WSSe homobilayer with atomic sequence S-W-Se-Se-W-S from the bottom, on the sliding pathway from AbA BcB to AbA CaC, 4 GPa pressure applied perpendicular to the layers, first letter is the lowest site, anion sites in capitals; DFT-LDA (remark: the same calculation in r2SCAN+rVV10 missed its lab check); width of a shear domain wall in the Frenkel–Kontorova model 2.54 nm